Simulation summary

crystal; symmetry; method; volume [Å³ per atom]
Pb2ZnSSe2; Imm2; HSE; 24.9